Computed values

| Crystal | Space group | System | Functional | Workfunction [eV] |
|---|---|---|---|---|
| La3RuIn (10-10) | P6_3/mmc | 6.5 Å thick layer | HSE06 | 3.0 |